{"compound": "YLu₃C₂F₄", "space_group": "Cm, No. 8", "method": "DFT-r2SCAN", "remark": "doubtful", "electron effective mass m* [m_e]": 0.54}